Simulation summary

trigonal RuK₂F₆ [P3̄m1] by HSE12s → maximum local spin moment 1.722 μ_B
Fe3Pt12Al [P4/mmm] by PBEsol → DOS within ~0.4 eV of E<sub>F</sub> 0.853 states/eV per atom, spin polarization near the Fermi level -4.53 %, maximum local spin moment 3.321 μ_B
Sc<sub>2</sub>RuPd [Fm-3m] by HLE17 → DOS within ~0.2 eV of E<sub>F</sub> 0.489 states/eV per atom, average electron speed at the Fermi level 4.175 10⁵ m/s
Nb2RuIrO8 [Imm2], +1% biaxial strain in the (001) plane by r²SCAN → magnetization M 0.08 μB per atom
CdGd<sub>3</sub>O [R-3m] by PBEsol → compression modulus 80 GPa
gahnite (ZnAl<sub>2</sub>O<sub>4</sub>), applied [001]–[110] shear of +3% by r²SCAN → harmonic mean of the directional hole effective masses 0.942 m_0, strain energy 3.996 meV/atom, tangential stress 4.507 GPa
La4PdO7 [C2/m], +1% uniaxial strain along [001] by HSE06 → calculated bandgap energy 2.21 eV
C<sub>4</sub>Cl<sub>3</sub>CoO<sub>4</sub>Ge [R3] by rVV10 → CBM effective mass 2.38 m_0
Ga<sub>2</sub>TeSe<sub>4</sub> [I4/m], -1% uniaxial strain parallel to [001] by HSE06 → mean ε<sub>trans</sub> 0.337 %
MgSnSe2 [P4/nmm] by N12-SX → calculated minimum direct band gap 0.565 eV, median ħω of optical transitions 2.504 eV
TaNiSi<sub>3</sub> [Cmmm], with the lattice vectors of HfNiSi<sub>3</sub> by r²SCAN → calculated bandgap energy 0.00 eV
B<sub>2</sub>Br<sub>3</sub>I<sub>3</sub> [Pm] by vdW-DF3-opt1 → calculated bandgap energy 2.69 eV